Calculated properties

formula; symmetry; method; Hill shear modulus [GPa]; VRH Young's modulus [GPa]; C11 [GPa]; C12 [GPa]; C13 [GPa]; C33 [GPa]
VIrGa; No. 189; PET-OMat-S (machine-learned potential); 81.74; 215.9; 343.2; 189.6; 100.3; 349.9
In₃GaN₄; No. 121; DFT (r2SCAN); 65.80; 172.3; 200.3; 126.2; 126.9; 196.3